Si substituting for Te in Bi2O2Te (I4/mmm) (1 in 5) was studied in HSE, where its theoretical widest gap near the Fermi level equals 0.793 eV and its theoretical gap between filled and empty levels equals 0.793 eV.